DFT (r2SCAN) run on ordered Ga0.25Al0.75P (P-43m), iron interstitial, an ordered alloy (remark: a lower state may be missing) finished: m_loc(Fe), q = +1, PAW-sphere projection = 2.63 μ_B, m_loc(Fe), q = 0, PAW-sphere projection = 2.10 μ_B